{"compound": "CaBa₄Te₅", "space_group": "R3̄m", "method": "GGA-PBEsol", "ε(0)": 12.9}
{"compound": "TlBiF4", "space_group": "R-3m", "method": "GGA-PBEsol", "conduction-band effective mass [m0]": 0.56}
{"compound": "Cu2GaBSe4", "space_group": "I-4", "method": "HLE16", "conduction-band effective mass [m0]": 0.20}
{"compound": "LiNbO3-type zinc metastannate", "space_group": "R3c", "system": "uniaxially strained by +3% along [11̄00]", "method": "DFT-LDA", "energy relative to the unstrained structure [meV/atom]": 6.828, "uniaxial stress σ (positive in tension) [GPa]": 6.718}
{"compound": "WV₂", "space_group": "P3̄m1", "method": "TM", "average volume per atom [Å^3/atom]": 14.2}
{"compound": "Ba3SrAsSbBr2", "space_group": "Pm", "method": "GGA-PBEsol", "shear sound speed (polycrystalline) [km s⁻¹]": 1.747, "θD^el [K]": 172.6}
{"compound": "Zn₃MgS₂Te₂", "space_group": "Amm2", "method": "GGA-PBEsol", "enthalpy of formation [eV per atom]": -0.67}
{"compound": "SnMgCuAgTe₄", "space_group": "I4̄", "system": "uniaxially strained by +1% along [001]", "method": "AK13", "calculated band-gap energy [eV]": 0.60}
{"compound": "AuCN", "space_group": "P6mm", "method": "sX-LDA", "calculated minimum direct band gap [eV]": 2.857}
{"compound": "NbV2Al3", "space_group": "C2/m", "method": "SCAN+rVV10", "D(E) averaged from about 0.4 eV below to about 0.4 eV above EF [states/eV per atom]": 0.607, "excess enthalpy over a mechanical mixture of Cmmm VAl and Cmmm NbAl [meV/atom]": 4.002}
{"compound": "GaZrCa", "space_group": "P4/nmm", "method": "r²SCAN", "D(E) averaged from about 0.2 eV below to about 0.2 eV above EF [states/eV per atom]": 0.664, "ħω_p (directional average) [eV]": 3.114, "bare in-plane plasma frequency ωp,ab [eV]": 3.698, "free-carrier plasma energy in the c direction [eV]": 1.319, "ρ0λ averaged over transport directions [10⁻¹⁶ Ω m²]": 20.57, "ρλ perpendicular to the c-axis [10⁻¹⁶ Ω m²]": 14.73}
{"compound": "ZnNiBa", "space_group": "P6̄m2", "method": "PET-OMat-S (machine-learned potential)", "GH [GPa]": 15.98, "Hill-averaged Young's modulus [GPa]": 42.59, "elastic stiffness constant C11 [GPa]": 66.94, "elastic stiffness constant C12 [GPa]": 43.67, "elastic stiffness constant C13 [GPa]": 24.60, "elastic stiffness constant C33 [GPa]": 65.05}
{"compound": "Al₅Ge₃", "space_group": "P1", "method": "GGA-PBEsol", "density [g/cm³]": 3.723, "average nearest-neighbor distance ⟨dNN⟩ [angstrom]": 2.528, "lattice parameter a [angstrom]": 4.715, "unit-cell parameter b [angstrom]": 6.218, "unit-cell parameter c [angstrom]": 6.226, "mean bond length between the Al site and its 4 nearest neighbours [angstrom]": 2.613}
{"compound": "GaZnScCa", "space_group": "F4̄3m", "method": "TPSS", "D(E) averaged from about 0.2 eV below to about 0.2 eV above EF [states/eV per atom]": 0.521, "mean carrier speed at the Fermi energy [10⁵ m/s]": 4.277}
{"compound": "Li₃PSe₃S", "space_group": "Cm", "method": "GGA-PBEsol", "softest optical mode frequency at q = 0 (negative if unstable) [cm^-1]": 51.60, "mean electronic dielectric constant ε∞": 5.181, "zero-frequency electronic refractive index (directional average)": 2.276}
{"compound": "TiHfTe₄", "space_group": "P2/m", "system": "P = 4.5 GPa", "method": "r2SCAN+D3(BJ)", "softest optical mode frequency at q = 0 (negative if unstable) [cm^-1]": 84.33}
{"compound": "Al₃N₂P", "space_group": "P31m", "system": "same cell size and shape as Ga₃N₂P", "method": "HSE", "calculated band-gap energy [eV]": 1.98}
{"compound": "ScSrBa₂", "space_group": "F4̄3m", "method": "MACE-MPA-0 (machine-learned potential)", "remark": "without LO-TO splitting", "highest phonon wavenumber at q = 0 (without LO–TO splitting) [cm^-1]": 95}
{"compound": "AgKO₂", "space_group": "C2/c", "method": "HSE", "calculated minimum direct band gap [eV]": 3.196}
{"compound": "AlTe", "space_group": "Fm-3m", "system": "+0.75% uniaxial strain along [001]", "method": "r²SCAN", "average volume per atom [Å^3/atom]": 25.0}
{"compound": "BaRu2Sn2", "space_group": "I4/mmm", "method": "HSE", "D(E) averaged from about 0.2 eV below to about 0.2 eV above EF [states/eV per atom]": 0.147}
{"compound": "PbSnS2", "space_group": "R-3m", "method": "PET-OMat-S (machine-learned potential)", "enthalpy of formation [eV per atom]": -0.49}
{"compound": "CaBaLi₂As₂", "space_group": "P3̄m1", "system": "same cell size and shape as Li₂BaCaP₂", "method": "r²SCAN", "softest optical mode frequency at q = 0 (negative if unstable) [cm^-1]": 83.17}
{"compound": "Lu4SnC2Sb", "space_group": "P-6m2", "method": "PET-OMat-S (machine-learned potential)", "remark": "without LO-TO splitting", "highest phonon wavenumber at q = 0 (without LO–TO splitting) [cm^-1]": 471}